With DFT-r2SCAN, we obtain for LuInSi2O7 (space group C2) a minimum optical phonon frequency ω_min at the Γ point (imaginary modes negative) of 98.48 cm⁻¹, an average ε_∞ of 3.168 and a zero-frequency electronic refractive index (directional average) of 1.780.
Calculations on MgY3O (space group Pm-3m) with DFT-r2SCAN (remark: without LO-TO splitting) yield a highest phonon wavenumber at q = 0 (without LO–TO splitting) of 355 cm⁻¹.
Calculations on W2TiSiC4 (space group P3m1) (ε_biax = +1% in the (0001) plane) with DFT-HSE06 yield a computed energy gap of 0.0 eV.
With DFT-PBEsol, we obtain for D022-type trinickel aluminide a minimum optical phonon frequency ω_min at the Γ point (imaginary modes negative) of 201.1 cm⁻¹.
With PET-OMat-S (machine-learned potential), we obtain for AlZn3 (space group R-3m) (-3% biaxial strain in the (0001) plane) a strain energy per atom of 0.403 meV/atom and an avg. in-plane stress (+ = tension) of 0.066 GPa.
With DFT-HSE06, we obtain for AgCu (space group P4/mmm) a Θ_D (elastic) of 264.5 K.
With MACE-MPA-0 (machine-learned potential), we obtain for LaY3C8 (space group Immm) an enthalpy of formation of -0.2 eV/atom.
With r2SCAN+D3(BJ), we obtain for K2RuO2Cl4 (space group I4/mmm) (remark: doubtful) a directionally averaged hole effective mass (harmonic mean) of 2.693 m₀.
With HISS, we obtain for IrRh2 (space group P-3m1) a computed energy gap of 0.0 eV.
With HISS, we obtain for HfGe2 (space group Cmcm) (+1.5% biaxial strain in the (001) plane) a computed energy gap of 0.0 eV. In experiments on unstrained HfGe2 (Cmcm), the band gap is 0 eV (a metal, no gap).
Calculations on MnFeZn4 (space group P4/mmm) with DFT-r2SCAN (remark: doubtful) yield an atomic volume of 14 A^3/atom.
Calculations on LaYCN2O2 (space group P3m1) with mBEEF yield an enthalpy of formation of -2.4 eV/atom.
Calculations on AgTlTe (space group P-6m2) with DFT-PBEsol yield a G_H of 11.86 GPa, an aggregate Young's modulus Y (VRH) of 32.08 GPa, an energy per atom referenced to the Pnma structure of 41.36 meV/atom, a VRH Poisson's ratio of 0.353, a longitudinal wave speed c_L in a polycrystal of 2.489 km s⁻¹ and an isotropic aggregate V_S of 1.187 km s⁻¹.
With DFT (LDA), we obtain for MgZnCdO3 (space group P1) (remark: doubtful: it includes the strain energy of another functional's geometry) an energy of mixing ΔE_mix (reference states: MgZn2O3 and MgCd2O3, both in space group Cc) of 6.216 meV/atom.
With DFT-r2SCAN, we obtain for BaMgB2O5 (space group C2) (+1% biaxial strain in the (100) plane) a minimum optical phonon frequency ω_min at the Γ point (imaginary modes negative) of 106.1 cm⁻¹.
With r2SCAN+rVV10, we obtain for BiSbAlS4Cl (space group Cm) (cell parameters taken from BiSbAlS4Br) a computed energy gap of 1.9 eV.